Calculated properties

* Zr5Ge2Si2 (Cmce): r2SCAN (remark: elastically unstable) stiffness coefficient c11 264 GPa, stiffness coefficient c12 63.0 GPa, stiffness coefficient c13 70.3 GPa, stiffness coefficient c22 254 GPa, stiffness coefficient c23 66.8 GPa, stiffness coefficient c33 250 GPa
* Co5Ni (Cm): r2SCAN stiffness coefficient c44 65.3 GPa, stiffness coefficient c55 117 GPa, stiffness coefficient c66 76.9 GPa, stiffness coefficient c15 -21.2 GPa, stiffness coefficient c25 26.4 GPa, stiffness coefficient c35 -0.3 GPa
* Am6ZrO12 (R-3, #148): r2SCAN stiffness coefficient c11 245 GPa, stiffness coefficient c12 124 GPa, stiffness coefficient c13 106 GPa, stiffness coefficient c33 265 GPa, stiffness coefficient c44 65.1 GPa, stiffness coefficient c14 -2.5 GPa
* BaYCuSeS2 (Cmcm, #63): r2SCAN (remark: elastically unstable) stiffness coefficient c11 122 GPa, stiffness coefficient c12 37.1 GPa, stiffness coefficient c13 19.4 GPa, stiffness coefficient c22 77.4 GPa, stiffness coefficient c23 25.8 GPa, stiffness coefficient c33 103 GPa
* Ti2NbPt (Ama2, #40): r2SCAN stiffness coefficient c44 113 GPa, stiffness coefficient c55 78.0 GPa, stiffness coefficient c66 79.8 GPa
* Sb2O2(CO3) (Cm, #8): r2SCAN+rVV10 stiffness coefficient c11 102 GPa, stiffness coefficient c12 40.0 GPa, stiffness coefficient c13 9.3 GPa, stiffness coefficient c22 90.4 GPa, stiffness coefficient c23 15.4 GPa, stiffness coefficient c33 38.0 GPa
* MgHfCoRh (F-43m): r2SCAN stiffness coefficient c11 208 GPa, stiffness coefficient c12 103 GPa, stiffness coefficient c44 75.0 GPa
* MoCrAs2 (Pmc2_1, #26): r2SCAN stiffness coefficient c44 114 GPa, stiffness coefficient c55 124 GPa, stiffness coefficient c66 63.3 GPa